Computed values

Task: estimate the HSE06 hybrid DFT result for N substituting for O (site 1 of 4) in Ba4Ru3O10 (space group Cmce) (1 in 20).
Answer: net spin moment of the cell 5 μB and largest spin moment on one atom 0.778 μB

Task: estimate the DFT-LDA result for Ga substituting for Cd in Cs2CdS2 (space group Ibam) (1 in 6) (remark: doubtful: the moment doesn't fit the electron count, so bands are partly filled on this k-mesh).
Answer: net spin moment of the cell 0.875 μB and largest spin moment on one atom 0.310 μB

Q: What does DFT (PBEsol) give for Al substituting for Mg in MgZrO3 (space group R-3) (1 in 8)?
A: The net spin moment of the cell is 1 μB and the largest spin moment on one atom is 0.140 μB.

Q: What does DFT-LDA give for a neutral H interstitial in Ca6RuO8 (space group I4/mmm) (30-atom cell)?
A: The net spin moment of the cell is 3 μB and the largest spin moment on one atom is 1.259 μB.